LaBi4ScO9 (Cm) by BEEF-vdW (remark: doubtful) => direction-averaged hole mass m_h (harmonic mean) 1.405 m_0
CO2 (P2_1/c) by HLE17 (remark: doubtful) => direction-averaged hole mass m_h (harmonic mean) 4.076 m_0
Y2MnS4 (Fd-3m), ε_[001] = +2%, uniaxial by DFT-PBEsol => direction-averaged hole mass m_h (harmonic mean) 0.423 m_0, maximum atom-resolved spin moment 4.229 Bohr magnetons, magnetocrystalline anisotropy energy (positive for an easy axis) -0.001 meV/atom, uniaxial magnetocrystalline anisotropy constant K_u (positive for easy axis) -0.004 MJ/m³, orbital moment m_orb of the most strongly magnetic element 0.003 Bohr magnetons, energy difference ΔE with respect to the unstrained lattice 1.553 meV/atom
Ga2STe2 (C2/m), +2.4% shear deformation between [001] and [010] by rev-vdW-DF2 => direction-averaged hole mass m_h (harmonic mean) 0.353 m_0, energy difference ΔE with respect to the unstrained lattice 0.400 meV/atom, τ 0.172 GPa
CaMgZr2O6 (Pmn2_1) by DFT-PBEsol => direction-averaged hole mass m_h (harmonic mean) 0.880 m_0
SrMoS4 (I4_1/amd), (001) biaxial strain, ε_∥ = +4.5%, ε_⊥ = 0 by GLLB-SC => direction-averaged hole mass m_h (harmonic mean) 2.498 m_0
BeMnO2 (I-42d) by DFT-PBEsol (remark: not the ground state; doubtful) => direction-averaged hole mass m_h (harmonic mean) 2.621 m_0
Sr4AgAuO6 (Cmcm), at 20 GPa by DFT-r2SCAN => direction-averaged hole mass m_h (harmonic mean) 0.656 m_0
C2H7N3S2 (P-1), at 1 GPa by SOGGA (remark: doubtful) => direction-averaged hole mass m_h (harmonic mean) 4.015 m_0
CS2 (Cmce), at 4 GPa by r2SCAN+D3(BJ) (remark: doubtful) => direction-averaged hole mass m_h (harmonic mean) 0.755 m_0
C6F4I2 (P2_1/c), (001) plane strained biaxially by +2% by rVV10 => direction-averaged hole mass m_h (harmonic mean) 1.613 m_0
Li2HPSe4 (P1) by DFT-PBEsol => direction-averaged hole mass m_h (harmonic mean) 1.173 m_0
10H-SiC (P3m1) by DFT-PBEsol => direction-averaged hole mass m_h (harmonic mean) 0.628 m_0 [measured: SiC (phase not stated): hole mass = 1 m_e]
Sr3MoO6 (P2_1/c) by DFT-PBEsol (remark: doubtful) => direction-averaged hole mass m_h (harmonic mean) 3.630 m_0
Cd2PbS3 (P-3m1), at the lattice parameters of Mg2PbS3 by SCAN => direction-averaged hole mass m_h (harmonic mean) 0.479 m_0
C4H10N2O2 (Pnma), (100) biaxial strain, ε_∥ = +1.6%, ε_⊥ = 0 by r2SCAN+D3(BJ) => direction-averaged hole mass m_h (harmonic mean) 3.346 m_0